DFT results

PET-OMat-S (machine-learned potential) predicts that Co2Ge3 in C2/c has a VRH shear modulus G of 56.90 GPa, a Hill-averaged Young's modulus of 146.5 GPa, a polycrystalline Poisson's ratio ν (Hill average) of 0.287, a longitudinal acoustic velocity (polycrystalline average) of 5.074 km/s, an isotropic aggregate VS of 2.773 km/s and a Debye temperature derived from elastic moduli of 372.7 K.
MACE-MPA-0 (machine-learned potential) gives CrAg3Te4 in P-43m a VRH shear modulus G of 3.84 GPa, a Hill-averaged Young's modulus of 10.54 GPa, an elastic stiffness coefficient c11 of 16.30 GPa, an elastic stiffness coefficient c12 of 12.57 GPa, an elastic stiffness coefficient c44 of 6.20 GPa and a polycrystalline Poisson's ratio ν (Hill average) of 0.373.
LDA gives Mg2Ga2Te2Se3 in P-3m1 a VRH shear modulus G of 15.20 GPa, a Hill-averaged Young's modulus of 40.64 GPa, an elastic stiffness coefficient c11 of 71.88 GPa, an elastic stiffness coefficient c12 of 44.13 GPa, an elastic stiffness coefficient c13 of 20.63 GPa and an elastic stiffness coefficient c33 of 64.45 GPa.
MACE-MPA-0 (machine-learned potential) gives LiLuNiSi in F-43m a VRH shear modulus G of 71.67 GPa, a Hill-averaged Young's modulus of 179.2 GPa, an elastic stiffness coefficient c11 of 201.7 GPa, an elastic stiffness coefficient c12 of 78.60 GPa, an elastic stiffness coefficient c44 of 79.34 GPa and a polycrystalline Poisson's ratio ν (Hill average) of 0.250.
SevenNet-0 (machine-learned potential) gives Ce2SnO in P4/nmm a VRH shear modulus G of 23.37 GPa, a Hill-averaged Young's modulus of 62.81 GPa, an elastic stiffness coefficient c11 of 104.0 GPa, an elastic stiffness coefficient c12 of 65.81 GPa, an elastic stiffness coefficient c13 of 31.64 GPa and an elastic stiffness coefficient c33 of 136.7 GPa.
PET-OMAD-S (machine-learned potential) gives ordered Hf3Sn0.5Si0.5 in Pm-3 a VRH shear modulus G of 47.33 GPa, a Hill-averaged Young's modulus of 124.7 GPa, an elastic stiffness coefficient c11 of 222.0 GPa, an elastic stiffness coefficient c12 of 59.36 GPa, an elastic stiffness coefficient c44 of 32.41 GPa and a polycrystalline Poisson's ratio ν (Hill average) of 0.317.
PET-OMat-S (machine-learned potential) gives WAu4 in R-3m a VRH shear modulus G of 12.07 GPa, a Hill-averaged Young's modulus of 35.32 GPa, an elastic stiffness coefficient c11 of 200.7 GPa, an elastic stiffness coefficient c12 of 186.2 GPa, an elastic stiffness coefficient c13 of 119.2 GPa and an elastic stiffness coefficient c33 of 183.3 GPa.
GGA-PBEsol gives YbI2 (ytterbium(II) iodide) in Pnma a VRH shear modulus G of 11.24 GPa, a Hill-averaged Young's modulus of 28.57 GPa, a polycrystalline Poisson's ratio ν (Hill average) of 0.271, a longitudinal acoustic velocity (polycrystalline average) of 2.335 km/s, an isotropic aggregate VS of 1.309 km/s and a Debye temperature derived from elastic moduli of 131.3 K.
MACE-MPA-0 (machine-learned potential) predicts that HgCoS2 in R-3m (remark: doubtful: it relaxed to a cell whose proportions differ from the given one's by over 8%) has a VRH shear modulus G of 12.01 GPa, a Hill-averaged Young's modulus of 32.52 GPa, an elastic stiffness coefficient c11 of 73.11 GPa, an elastic stiffness coefficient c12 of 33.68 GPa, an elastic stiffness coefficient c13 of 28.83 GPa and an elastic stiffness coefficient c33 of 35.01 GPa.
SevenNet-l3i5 (machine-learned potential) gives Ru3Rh4Co in Amm2 a VRH shear modulus G of 84.63 GPa, a Hill-averaged Young's modulus of 228.8 GPa, a polycrystalline Poisson's ratio ν (Hill average) of 0.352, a longitudinal acoustic velocity (polycrystalline average) of 5.630 km/s, an isotropic aggregate VS of 2.691 km/s and a Debye temperature derived from elastic moduli of 376.1 K.
GGA-PBEsol predicts that InAl2Sb3 in Imm2 has a VRH shear modulus G of 25.97 GPa, a Hill-averaged Young's modulus of 66.40 GPa, a polycrystalline Poisson's ratio ν (Hill average) of 0.279, a Vickers hardness HV from an empirical formula of 3.921 GPa and a longitudinal acoustic velocity (polycrystalline average) of 4.209 km/s.
PET-OMat-S (machine-learned potential) predicts that Mg4ZrNbFe2Rh8 in I4/mmm has a VRH shear modulus G of 67.42 GPa, a Hill-averaged Young's modulus of 177.1 GPa, an elastic stiffness coefficient c11 of 225.6 GPa, an elastic stiffness coefficient c12 of 119.2 GPa, an elastic stiffness coefficient c13 of 125.9 GPa and an elastic stiffness coefficient c33 of 228.2 GPa.
SevenNet-l3i5 (machine-learned potential) predicts that double perovskite barium magnesium tungstate in Fm-3m has a VRH shear modulus G of 66.34 GPa, a Hill-averaged Young's modulus of 167.8 GPa, an elastic stiffness coefficient c11 of 181.4 GPa, an elastic stiffness coefficient c12 of 87.56 GPa, an elastic stiffness coefficient c44 of 83.67 GPa and a polycrystalline Poisson's ratio ν (Hill average) of 0.265.
SevenNet-0 (machine-learned potential) gives BaRuF6 in R-3m a VRH shear modulus G of 12.99 GPa, a Hill-averaged Young's modulus of 35.52 GPa, an elastic stiffness coefficient c11 of 61.50 GPa, an elastic stiffness coefficient c12 of 41.39 GPa, an elastic stiffness coefficient c13 of 27.77 GPa and an elastic stiffness coefficient c33 of 86.78 GPa.
GFN1-xTB (tight binding) predicts that Pb4SSeTe2 in Imma (62% unlike-species pairs, Imma ordering) has a VRH shear modulus G of 47.06 GPa, a Hill-averaged Young's modulus of 121.5 GPa, a maximum phonon frequency at Γ (simulation cell) of 220.3 cm⁻¹, an E − E(Cmmm ordering) of -19.15 meV/atom, a polycrystalline Poisson's ratio ν (Hill average) of 0.291 and a longitudinal acoustic velocity (polycrystalline average) of 4.209 km/s.
PET-OMat-S (machine-learned potential) predicts that Mo3Rh4Ni in Cmm2 has a VRH shear modulus G of 94.90 GPa, a Hill-averaged Young's modulus of 250.7 GPa, a polycrystalline Poisson's ratio ν (Hill average) of 0.321, a longitudinal acoustic velocity (polycrystalline average) of 5.719 km/s, an isotropic aggregate VS of 2.939 km/s and a Debye temperature derived from elastic moduli of 403.5 K.